First-principles data

Within r2SCAN, Na5Ca2N (No. 164) is found to have a plasma energy in r2SCAN of 4.56 eV, a resistivity at 300 K of a square wire 8 nm wide in r2SCAN of 14.1 μΩ cm, a phonon-limited resistivity at 77 K by Ziman's formula in r2SCAN of 0.94 μΩ cm, a Drude lifetime of the electrons at 300 K in r2SCAN of 45.0 fs, a rise of the phonon-limited resistivity with temperature at 300 K in r2SCAN of 0.358 % per K and a ratio of the highest to the lowest resistivity by direction in r2SCAN of 32.71. KNa2Pb3Mg3In3Se12 (No. 23) was studied in r2SCAN, where its electronic permittivity equals 8.78, its lowest optical vibration equals -48 cm⁻¹, its highest vibration at Γ, with the longitudinal shift equals 301 cm⁻¹, its largest principal refractive index equals 3.00 and its mean Born charge of In equals 2.91 e. OsIr2ZnGa2Ge2 (No. 34) was studied in HSE06, where its calculated least direct gap equals 0.41 eV. Within r2SCAN+rVV10, the (10-10) surface of NaNbTe2 (P63/mmc) is found to have an ionization energy of 4.4 eV.